When the gas-phase dissociative electron attachment e⁻ + HfF2Cl → HfFCl⁻ + F is calculated with r2SCAN-D4//ωB97X-D3(BJ) (remark: not checked against measurements), the thermochemical threshold energy at 0 K is 5.93 eV.

We ran ωB97M-V//ωB97X-D3(BJ) on the gas-phase ion-pair formation e⁻ + TiCl(NH3) → Ti(NH3)⁺ + Cl⁻ + e⁻ (remark: not checked against measurements; a ground state's spin is unsure) and found that its thermochemical threshold energy at 0 K is 6.42 eV.

We ran B2GP-PLYP-D3(BJ)//ωB97X-D3(BJ) on the gas-phase dissociative electron attachment e⁻ + Te(SiMe3)F → Te(SiMe3) + F⁻ (remark: not checked against measurements) and found that its thermochemical threshold energy at 0 K is 0.01 eV.

We ran CCSD(T)//ωB97X-D3(BJ) on the gas-phase dissociative ionization e⁻ + TiCpBr → TiCp⁺ + Br + 2 e⁻ (remark: not checked against measurements) and found that its thermochemical threshold energy at 0 K is 10.47 eV.

When the gas-phase dissociative electron attachment e⁻ + TaCpCl4 → TaCl4 + Cp⁻ is calculated with ωB97M-V//ωB97X-D3(BJ) (remark: not checked against measurements), the thermochemical threshold energy at 0 K is 1.09 eV.

When the gas-phase dissociative ionization e⁻ + AuMe(N2) → AuMe⁺ + N2 + 2 e⁻ is calculated with r2SCAN-D4//ωB97X-D3(BJ) (remark: not checked against measurements), the thermochemical threshold energy at 0 K is 10.21 eV.

We ran ωB97M-V//ωB97X-D3(BJ) on the reaction AlH(AsH3)(g) + e⁻ → AlH(g) + AsH3⁺(g) + 2e⁻ (remark: not checked against measurements; the neutral has a lower form) and found that its thermochemical threshold energy at 0 K is 9.85 eV.

We ran B2GP-PLYP-D3(BJ)//ωB97X-D3(BJ) on the gas-phase electron-impact dissociative ionization e + SiH3F → SiH3⁺ + F + 2e (remark: not checked against measurements) and found that its thermochemical threshold energy at 0 K is 14.41 eV.

We ran ωB97M-V//ωB97X-D3(BJ) on the gas-phase dissociative ionization e⁻ + IrS3 → IrS2⁺ (rearranged) + S + 2 e⁻ (remark: not checked against measurements; unsure, as CCSD(T) disagrees; spin-contaminated; a ground state's spin is unsure) and found that its thermochemical threshold energy at 0 K is 12.14 eV.

When the gas-phase dissociative electron attachment e⁻ + ZnMeI → ZnMe + I⁻ is calculated with ωB97M-V//ωB97X-D3(BJ) (remark: not checked against measurements), the thermochemical threshold energy at 0 K is 0.50 eV.

When the gas-phase dissociative electron attachment e⁻ + Ir(NMe2)3 → Ir(NMe2)2⁻ + NMe2 is calculated with ωB97M-V//ωB97X-D3(BJ) (remark: not checked against measurements), the thermochemical threshold energy at 0 K is 1.85 eV.

We ran ωB97M-V//ωB97X-D3(BJ) on the gas-phase dissociative electron attachment e⁻ + PCl2(NEtMe) → PCl(NEtMe) + Cl⁻ (remark: not checked against measurements) and found that its thermochemical threshold energy at 0 K is -0.02 eV.

We ran r2SCAN-D4//ωB97X-D3(BJ) on the reaction GaH3(NH3)(g) + e⁻ → GaH3⁻(g) + NH3⁺(g) + e⁻ (remark: not checked against measurements) and found that its thermochemical threshold energy at 0 K is 10.37 eV.

We ran PBE0-D3(BJ)//ωB97X-D3(BJ) on the gas-phase ion-pair formation e⁻ + GaMe2(CH2Ph) → GaMe2⁺ + CH2Ph⁻ + e⁻ (remark: not checked against measurements) and found that its thermochemical threshold energy at 0 K is 7.72 eV.

When the gas-phase dissociative electron attachment e⁻ + PtMe → Pt⁻ + CH3 is calculated with r2SCAN-D4//ωB97X-D3(BJ) (remark: not checked against measurements), the thermochemical threshold energy at 0 K is 0.89 eV.

When the gas-phase ion-pair formation e⁻ + ZrCl(OMe) → Zr(OMe)⁺ + Cl⁻ + e⁻ is calculated with B2GP-PLYP-D3(BJ)//ωB97X-D3(BJ) (remark: not checked against measurements; a ground state's spin is unsure), the thermochemical threshold energy at 0 K is 7.58 eV.